DFT results

| formula | symmetry | functional | result |
|---|---|---|---|
| MoZr2TiN4 | No. 156 | PBEsol | ρ 7.276 g/cm3; nearest-neighbor distance averaged over all atoms 2.211 Å; unit-cell parameter a 2.993 Å; cell parameter along the c axis 11.24 Å; Zr-site bond length averaged over the 6 nearest neighbours 2.270 Å |
| ordered Ge0.5Si0.5S2 | No. 82 | LDA | electron effective mass 0.62 mₑ |